Compound  Space group  System  Method  Remark  Result
3C-gallium(III) phosphide  -  Si_P defect, charge 0, spin 1/2, about Cs symmetry, nucleus: Ga with 3 P at 2.34 to 2.36 Å and 1 Si at 2.45 Å, 2.45 Å from the atom with the most spin  PBEsol on HSE06 geometries  probably depends on the cell's size; sensitive to the k-mesh  local spin population from Voronoi analysis 0.059 electrons
precursor complex in the gas-phase ligand metathesis of CoCl2 with SiH(CH3)3 giving CoHCl and SiCl(CH3)3  -  2S + 1 = 4  ωB97X-D3(BJ)  -  S_rel (298 K, 1 bar, separated reactants as zero) -124.1 J/(mol K); r_Co–Si (extra reactant–reactant bond) 2.73 Å; MBO of the extra Co–Si bond between the two reactants 0.24; Σq_Hirshfeld (atoms of reactant 1) -0.23 e; spin density summed over the first reactant's atoms 2.90
Mo((CH3)3CN)2Cl2 adsorbed on Mo(110) precovered with 6.8 Cl per nm²  -  simulation cell of 1.75 nm² in the surface plane  rev-vdW-DF2  this method missed its lab check on clean surfaces; a ligand has nearly left the adsorbed molecule; an adsorbed state may be short-lived; it may split as it lands  E_ads − E_ads(clean surface), positive if weaker 3.56 eV
monoclinic HfO2  P21/c  S on O's site next to Si on Hf's site, charge -1, spin 1/2, on the O site with 4 Hf at a mean 2.20 Å, about C1 symmetry, nucleus: Hf with 6 O at 2.03 to 2.21 Å and 1 S at 2.50 Å, 4.33 Å from the atom with the most spin  r2SCAN on HSE06 geometries  this charge is never the stable one  local spin population from Voronoi analysis 0.056 electrons
clean (0001) surface of cobalt  -  C atom (in C2H6Al; bonded to 3 H and Al; one of 2 alike) of the adsorbed product of the step AlMe3 → AlMe2* + Me*, surface coverage 1.19 nm⁻²  r2SCAN on r2SCAN+rVV10 geometries  the product may have lower forms  initial-state Bader charge of C (no core hole) -0.69 e; Bader charge on core-ionised C, counting the hole's positive charge -1.34 e; adsorbate's uptake of Bader electrons in response to core ionisation (overstates the charge transfer) 0.61; initial-state ΔBE(C 1s) range across like atoms (max − min) 0.13 eV
otherwise hydrogen-covered, 2×1-reconstructed (001) surface of silicon  -  reaction Br* + H* → HBr(g) (recombinative desorption) at facing atoms of two dimer rows (Si-Br and Ge-H), periodic cell with a 2.36 nm² cross section  RPBE//r2SCAN+rVV10  not checked against measurements  energy of the separated products relative to the initial state 2.51 eV
Si(100)-(2×1):H with one H bonded to each Si of every dimer  -  band of the O-C stretch of CH3 bonded to O (mixed with the symmetric Hf-O stretch of O bonded to C and Hf; the higher in wavenumber of 2 such; one mode per cell) at the reacting site after the step Si-H* + Hf(OMe)4 → Si-Hf(OMe)3* + MeOH, lateral cell size 1.2 nm²  r2SCAN+rVV10  not checked against measurements; the product may have lower forms  infrared intensity I⊥ (per cell, field perpendicular to the surface plane) 100 km/mol
Sc(MeCp)3 adsorbed on Al/Sc-terminated Al3Sc(111) precovered with 6.9 H per nm²  -  2.03 nm² cell  rev-vdW-DF2  the surface itself rearranges; the search may have missed a lower arrangement of the layer  net Bader charge of the adsorbate -0.14 e; adsorption-induced work function change -1.05 eV; top harmonic vibrational frequency of the adsorbed species 3156 cm-1
amorphous SiO_x network with stoichiometry x = 1.75 (represented by Si40O70)  -  reaction Si-O + HCl → Si-Cl + H-O of one molecule with one Si-O bond, at one 1.65 Å bond picked for a low transition state, with the attacked Si bonded to 3 O and 1 Si, and the leaving O to 2 Si at an angle of 146° to the bond, with the molecule beside it, before it reacts  r2SCAN+rVV10  the glass is a bond-switching model  q_Bader(attacked Si) 2.36 e; atoms-in-molecules (AIM) net charge of the leaving oxygen -1.64 e; Bader charge q of the Cl from the incoming molecule -0.35 e; partial charge (Bader) on the transferred H 0.34 e
cubic Sc2O3  Ia-3  Sr on Sc's site, on the 8a site with 6 O neighbours at a mean 2.12 Å  DD-RSH-CAM  the host's gap may be too wide; this method missed its lab check  (1+/1-) level relative to the valence band maximum 1.82 eV; (1+/1-) level's depth below the conduction band minimum 5.46 eV
HfSiO4  I41/amd  Al on Si's site next to Ti on Hf's site, charge +1, spin 1, about C1 symmetry, nucleus: O with 1 Si at 1.62 Å and 2 Hf at 2.11 to 2.35 Å, 2.71 Å from the atom with the most spin  DD-PBE0 on HSE06 geometries  -  ¹⁷O hyperfine coupling (Axx + Ayy + Azz)/3 -3.61 MHz; anisotropic part b of the ¹⁷O hyperfine interaction (A∥ = a_iso + 2b) -3.95 MHz; oxygen-17 quadrupole coupling constant (QCC) 3.12 MHz; local spin population from Voronoi analysis 0.041 electrons
Al8SbAs7  F-43m  O on As's site, an ordered alloy, on the 24g site with 4 Al neighbours at a mean 2.47 Å  DD-RSH-CAM  this method missed its lab check  most positive stable charge 1 e; q_min (lowest stable charge state) -1 e
C diffusion along the Σ11 (113)[1-10] symmetric tilt grain boundary in fcc Ir  -  -  r2SCAN meta-GGA  this method missed its lab check  energy of substitutional C above the most favourable C configuration there 0.52 eV; energy penalty for interstitial occupancy by C relative to its most stable state there 0.00 eV
amorphous ternary oxide containing gallium and zinc in a mole ratio of 2 to 1  -  O vacancy holding one H (charge 0; as H on metal; the missing O was bonded to 2 Ga and 1 Zn; nearest metals Ga at 1.8 Å, Ga at 2.0 Å, Zn at 2.4 Å, Ga at 3.6 Å and Ga at 3.6 Å)  LAK on r2SCAN geometries  not checked against measurements; a learned potential made the glass; it may ionize in a larger cell; this form is never the stable one in HSE06  In, Ga and H hyperfine-induced ESR width (SD of the full spectrum about its centre) 171.8 mT; square root of the second central moment of the full EPR spectrum due to In, Ga and H hyperfine interactions without the nucleus contributing most 29.2 mT; spin-density participation ratio normalised to a cell of about 170 atoms 0.025
amorphous 2:1:3 indium-gallium-zinc oxide  -  Ga atom (bonded to 4 O; 3.26 Å from the defect) at an O vacancy holding one H (charge +1; as H on metal; the missing O was bonded to 1 Ga and 2 Zn; nearest metals Ga at 1.8 Å, Zn at 1.9 Å, Zn at 2.1 Å, Zn at 2.9 Å and Ga at 3.3 Å)  r2SCAN meta-GGA  such values missed their lab check; a learned potential made the glass  ⁷¹Ga quadrupole coupling constant (C_Q) 9.2 MHz; electric field gradient asymmetry parameter 0.26
O-covered Pd(111) at a coverage of 15.3 O atoms/nm², starting from the clean surface  -  lateral cell area of 0.79 nm²  r2SCAN+rVV10  a rebuilt layer, which a real surface needn't reach; its electronic state is in doubt; r2SCAN+rVV10's magnetism here may be an artefact  N_broken (back bonds, per cell) 24
orthorhombic ZrSi2 (zirconium disilicide)  Cmcm  Cr_i defect  RPBE on r2SCAN geometries  not checked against measurements  dissolution energy of Cr, referenced to bulk Cr 0.41 eV
substrate-free Hf0.5Zr0.5O2 film 6 cation layers thick, cut parallel to the (110) plane of the tetragonal P42/nmc crystal  -  Miller indices referred to a 3.6 × 3.6 × 5.2 Å cell, alternating Hf and Zr planes, 2 O adsorbed as peroxide per 26 Å² cell on each surface  one-shot HSE06 on r2SCAN+rVV10 orbitals and geometries  not checked against measurements; the bare film is only metastable; it may have no barrier to the lower form; only metastable  adsorption energy per O atom as peroxide, relative to the bare film and O2 (negative if favorable) 0.163 eV; ionisation potential shift relative to the clean slab (measured from the bulk valence band maximum, averaged over the two faces) 0.31 eV
bixbyite yttrium(III) oxide  -  Co_Y defect, Y site with 6 O ligands, mean bond length 2.28 Å, net spin moment 3 μB when the charge is -1 and 2 μB when it is -2, metastable geometry at charge -1  HISS  -  generalised configuration coordinate offset ΔQ between the -1 and -2 charge states 6.67 amu^½ Å; largest shift in atomic position between the relaxed -1 and -2 charge states 0.80 Å
the gas-phase dissociative electron attachment e⁻ + NbCl4(OiPr) → NbCl3(OiPr) + Cl⁻  -  -  r2SCAN-D4//ωB97X-D3(BJ)  not checked against measurements  0 K thermochemical threshold energy -0.11 eV
CaMgSi2O6 in the amorphous state  -  one Ar atom, at one cell's bottleneck, in a ring of 1 Ca, 2 Mg, 3 Si and 6 O atoms, centred 1.97 Å from the nearest atom of the undisturbed glass, closest contact Ar to O 2.52 Å  r2SCAN+rVV10  a learned potential made the glass; bonds of the glass change  hop distance over the barrier 3.3 Å; maximum net displacement of a glass atom in the jump over the barrier 1.1 Å; energy barrier for that single jump from its higher-energy side at coarser settings 0.42 eV; hopping barrier for that one jump from its deeper minimum, using coarser settings 1.02 eV
zincblende cadmium(II) sulfide  F-43m  Te_S defect  HSE06 hybrid DFT  a charge may not be stable; a further charge may be stable  most positive stable charge 2 e; q_min (lowest stable charge state) 0.00 e
gaseous TaCl4(dmp)  -  name: tetrachloro(3-dimethylaminopropyl)tantalum  binary-encounter-Bethe (BEB) theory on G0W0 levels//ωB97X-D3(BJ)  not checked against measurements  10 eV total electron ionisation (EI) cross-section 0.0525 Å²; 12 eV total electron ionisation (EI) cross-section 0.958 Å²; 15 eV total electron ionisation (EI) cross-section 5.20 Å²; 20 eV total electron ionisation (EI) cross-section 13.5 Å²; 30 eV total electron ionisation (EI) cross-section 25.0 Å²; 50 eV total electron ionisation (EI) cross-section 33.8 Å²
reaction WH2Cp2(g) + 1/4 CH3CH(CH3)OH(g) → W(s) + 7/2 CH3CCH(g) + 1/4 CO(g)  -  -  ωB97M(2) with measured sublimation enthalpies  the same calculation in ωB97M-V missed its lab check  298 K reaction enthalpy 5.02 eV